| crystal | case | theory | remark | change in adsorption energy relative to the clean surface (positive = weaker binding) [eV] |
|---|---|---|---|---|
| H2 adsorbed on Ru(0001) precovered with 1.3 dmbd per nm² | 1.59 nm² cell, dmbd: 2,3-dimethylbutadiene | RPBE//rev-vdW-DF2 | the same calculation in rev-vdW-DF2 missed its lab check on clean surfaces; it may split as it lands; the clean surface's cell may differ in width | 0.08 |